Computed values

At the r2SCAN+rVV10 level, SiCl4 on Ru(0001) bearing a (2×2) quarter layer of O at hcp sites (coverage 0.99 per nm², intact) (remark: at best metastable, as a reacted form is lower in r2SCAN+rVV10) shows a d_min(Cl_ads-Ru_surf) of 2.61 Å and a largest change in Si–Cl bond distance upon adsorption of 0.052 Å.

At the vdW-DF2 level, Cl2 on the bare RuAl(110) surface (coverage 1.00 per nm², reacted: split into 2 × Cl (on Al and Ru), 1 Cl-Cl bond opened) shows a d_min(Cl_ads-Ru_surf) of 2.63 Å.

According to rev-vdW-DF2, TiCl4 on the bare RuO2(110) surface (coverage 0.85 per nm², intact) (remark: at best metastable, as a reacted form is lower in r2SCAN+rVV10) has a d_min(Cl_ads-Ru_surf) of 2.52 Å.